Calculated properties

Compound; Symmetry; System; Functional; Shortest H–Al bond length at the defect (64-site supercell, single k-point) [Å]; net spin magnetic moment [Bohr magnetons]
zinc-blende aluminum arsenide; F-43m; H_i-V_As, q = -1, point group Cs; r2SCAN; 1.639; 1